Computed values

At the PBEsol+U level, cubic CsNiF$_3$ (Pm$\bar{3}$m) shows a net spin moment of 0.0 μB/atom. When CsNiF3 (phase not stated) is measured, the saturation moment per atom is 0.12 μB (4.2 K, not the form ordering near 2.7 K).
At the DFT-LDA level, tetragonal Rh$_7$Co (I4/mmm) shows a net spin moment of 0.0 μB/atom.